DFT results

Ta2C, (10-10) thin film, approximately 8 Å thick
functional: PBEsol
work function: 3.8 eV

MoS2, neutral sulfur vacancy (VS) in a sheet, 36 atoms per supercell
functional: AM05
calculated widest gap near the Fermi level: 1.038 eV
calculated gap between filled and empty levels: 1.038 eV

2H-SnS2, two-dimensional (2D) nanosheet, layer count 1
functional: PBEsol+D3(BJ)
electron effective mass: 0.36 m_e

ScAlN2(11-20) surface (space group #166), 4.5 Å thick film
functional: WC
electron affinity: 3.3 eV

CdCl2 (space group #166), two-dimensional (2D) nanosheet, layer count 1
functional: PBE+D3(BJ)
cleavage energy: 0.2 J/m2

Sr2CoNiO5 (space group #123)
functional: TPSS
density of states within about 0.4 eV of the Fermi level: 0.620 states/eV per atom
spin polarisation near the Fermi level: -74.81 %
largest spin moment on one atom: 2.276 μB

Ni(001) surface, 8.7 Å thick film
functional: PBEsol
work function: 5.0 eV
expt.: work function = 5.22 eV ((001) face)

TaNbO5 (space group #6), neutral niobium antisite on the tantalum site (NbTa), 28-atom simulation cell, with respect to the elemental phases
functional: PBEsol
formation energy: 0.7 eV

WPt2 (space group Immm), Ta substituting for W, 1 in 9
functional: PBEsol
substitution energy: -1.3 eV

MoAl5 (space group #182), lead-for-aluminum substitution (PbAl) (site 1 of 3), substituted fraction x = 1/30
functional: r2SCAN
substitution energy: 2.5 eV

InAlS3 (space group R32)
functional: PBEsol
elastic Debye temperature: 371.9 K

hcp Cu(0001) surface (space group #194), 22.7 Å thick film
functional: PBEsol
density of states within about 0.2 eV of the Fermi level: 0.339 states/eV per atom

Ni2GeSi(010) surface (space group #26), 11.2 Å thick film
functional: LDA
mean distance to the nearest neighbour: 2.260 Å
distance between the film's outermost nuclei: 9.697 Å
shortest distance between two atoms: 2.197 Å

Bi2O2Te(101) surface (space group #139), 11.4 Å thick film
functional: r2SCAN
electron affinity: 3.3 eV

WGeSi (space group #107), hafnium-for-tungsten substitution (HfW), substituted fraction x = 1/9
functional: PBEsol
density of states within about 0.4 eV of the Fermi level: 0.245 states/eV per atom

KGa3 (space group #225)
functional: PW91
remark: doubtful
density of states within about 0.4 eV of the Fermi level: 0.292 states/eV per atom

MgZr3(111) surface (space group #221), 10.2 Å thick film
functional: PW91
density of states within about 0.2 eV of the Fermi level: 1.258 states/eV per atom

CdZnSiO4 (space group #24), phosphorus-for-oxygen substitution (PO) (site 2 of 2), substituted fraction x = 1/16
functional: PBEsol
net spin moment of the cell: 1 μB
largest spin moment on one atom: 0.310 μB

Ag3AsS4 (space group #215), neutral silver interstitial (Ag_{i}), 32 atoms per supercell
functional: PBE
density of states within about 0.4 eV of the Fermi level: 0.168 states/eV per atom

AlTaO4(100) surface (space group #12), 5.8 Å thick film
functional: HSE06@PBE
calculated smallest direct gap: 6.332 eV

LaB4C2 (space group #38), zirconium-for-lanthanum substitution (ZrLa), substituted fraction x = 1/4
functional: MACE-MPA-0 (machine-learned potential)
substitution energy: 2.9 eV

Zr2Ir (space group #140), silver-for-iridium substitution (AgIr), substituted fraction x = 1/8
functional: LAK
density of states within about 0.4 eV of the Fermi level: 1.024 states/eV per atom

PdNiIn3(11-20) surface (space group #156), 8.9 Å thick film
functional: PBE
remark: doubtful: it includes the strain energy of another functional's geometry
surface energy: 0.9 J/m2

HfZrS3Se (space group #8)
functional: PBE+D3(BJ)
mean spacing of the layers: 5.837 Å

Ga2Al3Sb5 (space group C2), Sn substituting for Ga, 1 in 6
functional: r2SCAN
calculated widest gap near the Fermi level: 1.027 eV
calculated gap between filled and empty levels: 0.000 eV

IrCu (space group P-6m2)
functional: PBEsol
density of states within about 0.4 eV of the Fermi level: 1.091 states/eV per atom

HfWN2 (space group #143), neutral hafnium vacancy (VHf) (6-fold site), 36-atom simulation cell, with respect to the elemental phases
functional: LDA
remark: doubtful: it includes the strain energy of another functional's geometry
formation energy: 5.5 eV

bcc Fe(111) surface, 14.6 Å thick film
functional: PBE
remark: doubtful: it includes the strain energy of another functional's geometry
surface energy: 2.8 J/m2
expt.: Fe (δ, Im-3m): mean surface energy = 2.08 J/m² (at the melting point)

SnSi5Ge3C3 (space group Pm)
functional: PBEsol
density of states within about 0.4 eV of the Fermi level: 0.101 states/eV per atom
shear modulus (Hill average): 61.05 GPa
Young's modulus (Hill average): 153.0 GPa
highest zone-centre vibration of the computed cell: 789.8 cm⁻¹

Li2ScBiS4 (space group #12)
functional: PBEsol
remark: doubtful
electron effective mass: 0.88 m_e

MoAlB MAB phase(001) surface (space group #63), 7.7 Å thick film
functional: PET-OMAD-S (machine-learned potential)
surface energy: 2.8 J/m2

3R-MoSe2 (space group #160), two-dimensional (2D) nanosheet, N = 3 layers
functional: PBE+D3(BJ)
mean distance to the nearest neighbour: 2.527 Å
height between the outermost atoms: 16.05 Å
mean spacing of the layers: 6.348 Å